Mg8Ga (space group #139), (0 0 1) slab, 4.4 Å film | GGA-PBEsol | surface energy γ 0.8 J/m²
SrMg2SnSi (space group #107), (1 0 0) slab, 9.2 Å film | HSE | average DOS within approximately ±0.2 eV of the Fermi level 0.317 states/eV per atom
SrAg5 (space group #216) | GGA-PBEsol | average DOS within approximately ±0.4 eV of the Fermi level 0.426 states/eV per atom
V3SiC (space group Cmcm), (110) surface, 11.5 Å film | HSE (remark: doubtful: it includes the strain energy of another functional's geometry) | surface energy γ 3.1 J/m²
AlB2-type MoB2, Gd_{Mo} defect, 1 in 8 | GGA-PBEsol | length of lattice vector a 3.046 Å | c-axis lattice parameter 3.331 Å | average distance from the dopant site to its 12 nearest neighbors 2.469 Å | change in cell volume per atom 3.475 %
MnRhCoGa (space group #216), (1 1 0) slab, 4.1 Å film | GGA-PBEsol | surface energy γ 2.2 J/m²
Ba2PtGa (space group #160), (11-20) slab, 6.7 Å film | GGA-PBEsol | average DOS within approximately ±0.2 eV of the Fermi level 1.135 states/eV per atom
La2PdAs (space group #63) | HSE (remark: doubtful: it includes the strain energy of another functional's geometry) | enthalpy of formation -1.3 eV atom⁻¹
In2BPAs2 (space group #44), As_{P}^× defect, 30-atom cell | HSEsol | average DOS within approximately ±0.4 eV of the Fermi level 0.020 states/eV per atom
Co2NiCu (space group #156) | SevenNet-0 (machine-learned potential) | G_Hill 56.49 GPa | E_Hill 150.5 GPa | elastic modulus C11 283.0 GPa | elastic modulus C12 147.6 GPa | elastic modulus C13 76.78 GPa | elastic modulus C33 213.4 GPa
Hf3Ge3N8 (space group C2) | r²SCAN | length of lattice vector a 9.595 Å | b lattice parameter 7.525 Å | c-axis lattice parameter 6.714 Å
AgCu5 (space group #65) | r²SCAN | average DOS within approximately ±0.4 eV of the Fermi level 0.281 states/eV per atom